First-principles data

| compound | case | theory | remark | result |
|---|---|---|---|---|
| SiH2(NEt2)2 adsorbed on a free monolayer of WSe2 | coverage 0.66 per nm², intact | r2SCAN+rVV10 | - | smallest interatomic distance between non-bonded adsorbate H and surface Se atoms 3.01 angstrom |
| amorphous Ga2O3 | O atom (bonded to 3 Ga; 2.45 Å from the defect) (the higher in coupling of 2 such) at an O vacancy holding two H (charge 0; as two H on metals; the missing O was bonded to 3 Ga; nearest metals Ga at 1.9 Å, Ga at 2.2 Å, Ga at 2.6 Å, Ga at 2.7 Å and Ga at 2.9 Å) | HSE06 on r2SCAN geometries | such values missed their lab check; a learned potential made the glass | nuclear quadrupole coupling constant C_Q of ¹⁷O 6.12 MHz |
| Si(110), with one H on each top Si atom | etch step (*Si)(*SiH)2Si• + CF3I(g) → (*Si)(*SiH)2SiI + CF3(g) (the dangling bond taking I from CF3I), 1.25 nm² cell | transition-state theory on HSE06-D3(BJ)//r2SCAN+rVV10 with a ωB97M-V cluster correction | r2SCAN+rVV10 missed its lab check on barriers; a barrierless path may exist; semilocal DFT tends to lower or remove radicals' barriers; the saddle may be that of another motion | log10 reaction rate (s⁻¹ per free site, from gas, 1 Torr, 250 °C) 3.2; log10 reaction rate (s⁻¹ per free site, from gas, 1 Torr, 600 °C) 2.6 |
| amorphous InGaZnO4 with a surface OH density of 6.9 nm⁻² | band of the bend of OH bonded to Ga and In (the 2nd highest in wavenumber of 3 such; one mode per cell) at the reacting site before the step O-H* + O-SiH2(NEt2)* → (O)2SiH2* + HNEt2 (earlier: SiH2(NEt2)2 binds at O-H and loses NEt2 as HNEt2), simulation cell of 1.2 nm² | DFT-PBEsol | not checked against measurements; one small patch, and a learned potential made the glass | infrared band strength per cell for out-of-plane polarisation 6.4 km/mol |